monoclinic HgPb<sub>2</sub>Sn(010) slab (Cm), 6.8 Å film | PBEsol | work function 3.83 eV